DFT-r2SCAN run on monoclinic BaTa(PO₄)₂ [C2/m, monoclinic] finished: average Bader volume per Ba atom = 25.3 Å³, average Bader volume per Ta atom = 10.8 Å³, average Bader volume per P atom = 2.8 Å³, average Bader volume per O atom = 16.2 Å³
r²SCAN+U+rVV10 run on Mn3GeBr8 [R-3m] finished: principal component of the electric field gradient at the manganese site = 0.49 ×10²¹ V/m², electric field gradient asymmetry η at the manganese nucleus = 0.83, absolute value of the nuclear quadrupole coupling constant of manganese = 3.90 MHz, highest Mn NQR frequency = 1.06 MHz, principal component of the electric field gradient at the germanium site = 0.72 ×10²¹ V/m², electric field gradient asymmetry η at the germanium nucleus = 0.00
DFT-r2SCAN run on tetragonal ZrCo₂SiB [I4mm, tetragonal] finished: σ_abs/V for a small spherical nanoparticle in water at λ = 400–700 nm = 17 μm²/μm³, σ_abs/V for a small spherical nanoparticle in water at λ = 700–1350 nm = 5.2 μm²/μm³
r²SCAN+U run on monoclinic Bi₂NiSnO₆ [P2₁/c, monoclinic] finished: shear modulus G = 64.1 GPa, modulus of elasticity in tension = 170 GPa, Poisson's ratio σ = 0.32, mass density = 9.05 g/cm3, bulk modulus B = 159 GPa, universal anisotropy = 0.18